According to PBE0-D3(BJ), the gas-phase reaction Pb(OMe)2 → Pb(OMe) + OMe has a Pb-O distance to the leaving ligand in the reactant of 2.090 Å, a total Wiberg-Mayer bond order to the leaving ligand of 0.79, a relaxed force constant of the bond that breaks of 241 N/m, a Bader charge on the leaving ligand in the reactant of -0.63 e and an electronic dissociation energy to unrelaxed fragments of 311 kJ/mol.